Simulation summary

*CH$_3$Cl → *CH$_3$ + *Cl over Cu(111)
functional: RPBE//rev-vdW-DF2
remark: the reactant is unbound in this method, so this means little
activation energy (E$_a$) relative to the adsorbed reactant state: 0.85 eV

reaction Al(N(CH3)2)(acac)* → Al(N(CH3)2)* + acac* on Al-terminated NiAl(100), acac: acetylacetonate
functional: r2SCAN+rVV10//rev-vdW-DF2
remark: the same calculation in rev-vdW-DF2 missed its lab check
activation energy (E$_a$) relative to the adsorbed reactant state: 1.20 eV